1. Cs3SbS2F4 [Pc]: r2SCAN+rVV10 volume 26.3 Å^3/atom